1. Sn3S2Se2Te2 (space group P3m1), on the lattice of Pt3S2Se2Te2: HSE06+D3(BJ) electronic density of states near the Fermi level (within about 0.2 eV) 0.134 states/eV per atom
2. ordered LaMg3Si0.5Ge0.5 (space group Amm2, #38): DFT-PBEsol electronic density of states near the Fermi level (within about 0.2 eV) 0.456 states/eV per atom
3. Mg2LaSmCu4 (space group P-6m2), +1% uniaxial strain along [0001], other dimensions held: DFT-PBEsol (remark: doubtful) electronic density of states near the Fermi level (within about 0.2 eV) 1.707 states/eV per atom
4. Pt8Sn (space group I4/mmm, #139), ε_biax = -0.8% in the (110) plane: DFT-PBEsol electronic density of states near the Fermi level (within about 0.2 eV) 0.986 states/eV per atom, energy relative to the unstrained structure 1.634 meV atom⁻¹, ⟨σ∥⟩ (tension positive) -1.980 GPa
5. WMoIrCu (space group Pmm2, #25): WC electronic density of states near the Fermi level (within about 0.2 eV) 0.681 states/eV per atom, Fermi-surface average of vF 4.062 10⁵ m/s
6. LaFe (space group Cmcm), on the lattice of LaPd: DFT-HSE06 electronic density of states near the Fermi level (within about 0.2 eV) 0.779 states/eV per atom, spin polarization ratio near the Fermi energy -6.32 %, maximum site-projected spin moment 3.112 Bohr magnetons
7. MnFeCo3Ni3 (space group P4mm, #99), ε_biax = +3.6% in the (001) plane: WC electronic density of states near the Fermi level (within about 0.2 eV) 1.164 states/eV per atom, spin polarization ratio near the Fermi energy -1.74 %, maximum site-projected spin moment 2.643 Bohr magnetons
8. Ba2FeTaO6 (space group P4/mmm), -1.6% biaxial strain in the (001) plane: r2SCAN+rVV10 (remark: not the ground state) electronic density of states near the Fermi level (within about 0.2 eV) 0.167 states/eV per atom, spin polarization ratio near the Fermi energy -72.25 %, maximum site-projected spin moment 3.918 Bohr magnetons
9. Hf2Ti2Si3 (space group C2/m, #12): WC electronic density of states near the Fermi level (within about 0.2 eV) 0.618 states/eV per atom
10. BaZn2Bi2 (space group I4/mmm), +1.5% uniaxial strain along [110]: BEEF-vdW electronic density of states near the Fermi level (within about 0.2 eV) 0.276 states/eV per atom
11. BaAgSn6 (space group P4/mmm, #123): PBEsol+D3 electronic density of states near the Fermi level (within about 0.2 eV) 0.431 states/eV per atom
12. ThCr2Si2-type BaRu2As2, fixed BaMn2As2 cell: DFT-PBEsol electronic density of states near the Fermi level (within about 0.2 eV) 0.480 states/eV per atom
13. TiFeCoGe (space group F-43m, #216): DFT-PBEsol electronic density of states near the Fermi level (within about 0.2 eV) 0.523 states/eV per atom, Fermi-surface average of vF 2.137 10⁵ m/s, spin polarization ratio near the Fermi energy 96.71 %, G_VRH 80.48 GPa, Hill-averaged Young's modulus 215.4 GPa, single-crystal elastic constant C11 282.0 GPa
14. TaAg8 (space group I4/mmm, #139): DFT-PBEsol electronic density of states near the Fermi level (within about 0.2 eV) 0.396 states/eV per atom
15. Co3Pt (space group P-6m2, #187): DFT-r2SCAN electronic density of states near the Fermi level (within about 0.2 eV) 0.751 states/eV per atom, Fermi-surface average of vF 3.778 10⁵ m/s, spin polarization ratio near the Fermi energy -61.58 %, maximum site-projected spin moment 2.006 Bohr magnetons
16. Y2SnC (space group P63/mmc, #194), ε = -3.6% along [11-20], all other strain components zero: TM electronic density of states near the Fermi level (within about 0.2 eV) 0.373 states/eV per atom
17. CrB3 (space group R-3m, #166), fixed MoB3 cell: TM (remark: doubtful: the average over energy may be far from the value at the Fermi level itself, and can even change the other way) electronic density of states near the Fermi level (within about 0.2 eV) 0.468 states/eV per atom
18. ordered Ta0.5Nb0.5Rh3 (space group P4/mmm, #123), ε_biax = -1.5% in the (001) plane: DFT-r2SCAN electronic density of states near the Fermi level (within about 0.2 eV) 0.485 states/eV per atom, energy relative to the unstrained structure 10.20 meV atom⁻¹, ⟨σ∥⟩ (tension positive) -7.479 GPa
19. MgTi3Co4 (space group R-3m, #166): v2-sregTM electronic density of states near the Fermi level (within about 0.2 eV) 0.399 states/eV per atom, spin polarization ratio near the Fermi energy 82.06 %, maximum site-projected spin moment 0.942 Bohr magnetons
20. CoB (space group I41/amd): DFT-r2SCAN electronic density of states near the Fermi level (within about 0.2 eV) 0.628 states/eV per atom, G_VRH 156.1 GPa, Hill-averaged Young's modulus 402.2 GPa, single-crystal elastic constant C11 453.1 GPa, single-crystal elastic constant C12 234.6 GPa, single-crystal elastic constant C13 224.8 GPa
21. ordered Zr1.5Ti0.5TaGe2 (space group Amm2, #38): r2SCAN+rVV10 electronic density of states near the Fermi level (within about 0.2 eV) 0.402 states/eV per atom
22. ErV2 (space group P6/mmm): DFT-HSE06 (remark: doubtful) electronic density of states near the Fermi level (within about 0.2 eV) 0.532 states/eV per atom
23. FePt5 (space group C2/m, #12), ε_biax = -2% in the (100) plane: DFT-PBEsol electronic density of states near the Fermi level (within about 0.2 eV) 0.991 states/eV per atom, spin polarization ratio near the Fermi energy -10.61 %, maximum site-projected spin moment 3.102 Bohr magnetons, energy relative to the unstrained structure 12.73 meV atom⁻¹, ⟨σ∥⟩ (tension positive) -7.487 GPa
24. ScZrN2 (space group P4/mmm, #123): DFT-HSE06 electronic density of states near the Fermi level (within about 0.2 eV) 0.175 states/eV per atom, Fermi-surface average of vF 10.80 10⁵ m/s
25. RuCo5 (space group Cmmm, #65): DFT-r2SCAN electronic density of states near the Fermi level (within about 0.2 eV) 0.691 states/eV per atom, spin polarization ratio near the Fermi energy -51.12 %, G_VRH 87.65 GPa, Hill-averaged Young's modulus 231.5 GPa, maximum site-projected spin moment 2.014 Bohr magnetons, νH 0.321
26. TiTaCo2Al4 (space group Pmm2, #25): vdW-DF3-opt2 electronic density of states near the Fermi level (within about 0.2 eV) 0.402 states/eV per atom
27. IrPt2Ge4 (space group C2/m, #12): DFT-r2SCAN electronic density of states near the Fermi level (within about 0.2 eV) 0.244 states/eV per atom
28. Sr4Sn3Si (space group Pmm2), -3% uniaxial strain along [001]: TM electronic density of states near the Fermi level (within about 0.2 eV) 0.417 states/eV per atom
29. LiGe2 (space group R-3m, #166), [0001] axis strained uniaxially by +2%: DFT (LDA) electronic density of states near the Fermi level (within about 0.2 eV) 0.334 states/eV per atom, Fermi-surface average of vF 7.664 10⁵ m/s, energy relative to the unstrained structure 1.067 meV atom⁻¹, uniaxial stress (tension positive) 0.967 GPa
30. ordered FeS0.25Te0.75 (space group P4mm, #99), ε_biax = +1.5% in the (001) plane: MGGAC electronic density of states near the Fermi level (within about 0.2 eV) 0.796 states/eV per atom, spin polarization ratio near the Fermi energy -16.08 %, maximum site-projected spin moment 2.826 Bohr magnetons
31. Ti2NbCu6 (space group P6/mmm, #191): LDA+SOC electronic density of states near the Fermi level (within about 0.2 eV) 0.565 states/eV per atom
32. Rb3CrTe4 (space group I-43m, #217), -1.5% biaxial strain parallel to (001), zero out-of-plane strain: DFT-r2SCAN electronic density of states near the Fermi level (within about 0.2 eV) 0.625 states/eV per atom, spin polarization ratio near the Fermi energy 98.24 %, maximum site-projected spin moment 2.385 Bohr magnetons, energy relative to the unstrained structure 1.752 meV atom⁻¹, ⟨σ∥⟩ (tension positive) -0.483 GPa